First-principles data

Calculations on a Cl atom (bonded to 2 Ti of the surface) of the adsorbed product of the step MoO2Cl* → MoO2* + Cl* (earlier: MoO2Cl2 dissociates at its bond to Cl) on clean (101) face of TiO2 in the anatase structure (θ = 0.86 nm⁻²) with PBEsol ΔSCF on r²SCAN+rVV10 geometries (remark: its lab check passed, but had no case like this; the product may have lower forms) yield an E_B(Cl 2p3/2) (adsorbate-free surface E_vac = 0, calibrated to one experimental line) of 203.91 eV.
Calculations on the reaction Mo(N(CH3)2)3* → Mo(N(CH3)2)2* + N(CH3)2* on Mo/N-terminated β-Mo2N(001) with r²SCAN+rVV10//rev-vdW-DF2 (remark: the same calculation in rev-vdW-DF2 missed its lab check; the program warned about an electronic state) yield an intrinsic activation energy of the surface step, from the adsorbed reactant of 0.90 eV.
With HSE06, we obtain for substitutional N at the O site in low-density amorphous InGaZnO4 (ρ = 5.24 g/cm³) (oxygen position formerly bound to one gallium (1.87 Å) and two indium atoms (2.11, 2.15 Å)) (remark: a learned potential made the glass; not checked against measurements, and a related check on crystals missed; a single hole may be bound too weakly; one site in one model) a (+/0) thermodynamic transition level below the conduction band edge of 0.97 eV, a (0/-) thermodynamic transition level below the conduction band edge of 1.37 eV, a (+/0) thermodynamic transition level above the valence band edge of 1.57 eV and a (0/-) thermodynamic transition level above the valence band edge of 1.18 eV.
With HSE06 on r²SCAN+rVV10 geometries, we obtain for a polar o-phase (Pca21) HfO2 (011) film with 8 layers of metal ions and vacuum on both sides (P ∥ c, F⁻(ads) on the P+ face and H⁺(ads) on the P− face, 1 of each per 37 Å² cell) (remark: not checked against measurements) a surface energy γ (mean of both faces, relative to the crystal and free HF at 0 K) of 1.0 J m⁻², an E − E_ref (ref.: bulk monoclinic P21/c with isolated HF at 0 K) of 362.5 meV per cation and a parent-crystal ΔE vs. bulk monoclinic (P21/c) of 72.4 meV per cation.
Calculations on the Na + Ni system (two neutral atoms in free space) (lowest electronic state found, unrestricted calculation) with scalar-relativistic r²SCAN yield a N↑ − N↓ at 1.6 Å separation of 1, a N↑ − N↓ at 1.8 Å separation of 1, a N↑ − N↓ at 2 Å separation of 1 and a N↑ − N↓ at 2.2 Å separation of 1.
Calculations on Y,Ce-codoped polar orthorhombic (Pca2_1) ZrO2 with Y on 6.25% and Ce on 3.12% of the cation sites and compensating vacancies on 1.56% of the O sites (mechanically free, single SQS configuration Zr29Y2CeO63, uniform polarization flip, spacer layers turn polar and polar layers turn into spacers) with r²SCAN+rVV10 (remark: not checked against measurements) yield a transition-state energy for polarization switching, relative to the initial polar state of 32.4 meV per formula unit, an energy offset of the reversed-polarization state from the starting state, without dopant migration of 20.0 meV per formula unit and a spontaneous polarization P_s (half the switched charge along c) of 45.0 μC cm⁻².
Calculations on the reaction Hf(NMe2)4 → Hf(NMe2)3* + NMe2* (Hf(NMe2)4 = tetrakis(dimethylamido)hafnium) at a full inhibitor layer of 3-hexyne (bound by hexyne → C6H9* + ½ H2; 3.4 per nm²) on clean Co(0001) surface (at a gas pressure of 10 Pa, in a 1.47 nm² simulation cell) with transition-state theory on rev-vdW-DF2//r²SCAN+rVV10 (remark: not checked against measurements; from a constrained structure, not a true saddle; the final products' energy is unknown; with estimated vibrations) yield a base-10 logarithm of the per-site net rate in s⁻¹ at 150 °C, assuming no competing reactions of -42.1, a base-10 logarithm of the per-site net rate in s⁻¹ at 250 °C, assuming no competing reactions of -35.1 and a base-10 logarithm of the per-site net rate in s⁻¹ at 350 °C, assuming no competing reactions of -30.3.
With ωB97X-D3(BJ), we obtain for gaseous Zn(SH)⁻ (singlet, anion of: (sulfanyl)zinc) a Hirshfeld atomic charge of Zn of -0.38 e and a net Hirshfeld charge on the hydrosulfide ligand of -0.62 e.